Relaxed structures from a DFT study of the reaction SiH3SiH2* → SiH3* + SiH2* on Si-terminated Mo3Si(110) precovered with 14.8 Si per nm²

They can include metastable forms and reference structures, such as a clean host or a free molecule. Learned potentials proposed many of the starting structures, and made any amorphous part.

A slab (Mo48Si44), relaxed in rev-vdW-DF2 with the first 32 atoms held:
92
Lattice="11.9807 0 0 -3.9936 11.2955 0 0 0 25" pbc="T T F"
Si 5.99 0 6
Si 9.984 1.412 6
Si 1.997 2.824 6
Si 5.99 4.236 6
Si -1.997 5.648 6
Si 1.997 7.06 6
Si 5.99 8.472 6
Si -1.997 9.884 6
Mo 0.499 0.706 6.865
Mo 3.494 0.706 6.865
Mo -0.499 3.53 6.865
Mo 8.486 3.53 6.865
Mo 4.493 6.354 6.865
Mo 7.488 6.354 6.865
Mo 0.499 9.178 6.865
Mo 3.494 9.178 6.865
Mo 7.987 0.706 7.729
Mo 5.99 2.118 7.729
Mo 3.994 3.53 7.729
Mo 1.997 4.942 7.729
Mo 0 6.354 7.729
Mo -1.997 7.766 7.729
Mo 7.987 9.178 7.729
Mo 5.99 10.589 7.729
Mo 1.498 2.118 8.594
Mo 10.483 2.118 8.594
Mo 6.489 4.942 8.594
Mo 9.485 4.942 8.594
Mo 2.496 7.766 8.594
Mo 5.491 7.766 8.594
Mo -1.498 10.589 8.594
Mo 1.498 10.589 8.594
Si -0.001 0.003 9.44
Si 3.996 1.393 9.432
Si -0.009 4.236 9.439
Si 4.003 5.647 9.438
Si -0.004 8.491 9.43
Si 3.994 9.882 9.439
Si 7.992 2.826 9.47
Si 7.981 7.057 9.47
Mo 9.429 0.663 10.301
Mo 6.524 0.767 10.33
Mo 5.478 3.482 10.305
Mo 2.517 3.579 10.328
Mo 1.477 6.306 10.327
Mo -1.486 6.402 10.305
Mo -2.532 9.117 10.331
Mo 6.542 9.222 10.298
Mo 1.992 0.729 11.099
Mo 0.005 2.12 11.137
Mo 3.989 7.765 11.129
Mo 2.001 9.152 11.097
Mo 9.964 3.519 11.176
Mo 7.988 4.941 11.178
Mo 6.009 6.365 11.181
Mo 0 10.589 11.258
Mo 4.352 2.039 12.092
Mo 0.378 4.796 12.11
Mo 3.617 5.097 12.112
Mo -0.361 7.851 12.085
Mo 4.389 10.454 12.133
Mo 7.589 10.719 12.128
Mo 7.535 2.179 12.33
Mo 8.439 7.698 12.327
Si 6.077 0.028 12.71
Si 9.982 1.279 12.666
Si 5.953 4.132 12.736
Si -1.952 5.753 12.738
Si 5.993 8.601 12.663
Si -2.088 9.851 12.711
Si 2.052 2.99 12.794
Si 1.948 6.904 12.795
Si 1.023 0.976 13.622
Si 2.938 8.932 13.629
Si 3.344 0.339 13.743
Si -1.037 3.303 13.693
Si 5.04 6.581 13.709
Si 8.618 3.919 13.83
Si 7.366 5.957 13.836
Si 0.616 9.567 13.759
Si 4.108 3.638 14.269
Si -0.08 6.263 14.266
Si 8.539 0.481 14.432
Si 5.536 1.662 14.397
Si -1.522 8.224 14.406
Si 7.454 9.384 14.425
Si 11.056 0.433 14.827
Si 0.937 4.117 14.76
Si 3.062 5.759 14.769
Si 4.921 9.408 14.811
Si 7.553 2.387 15.357
Si 8.439 7.486 15.357
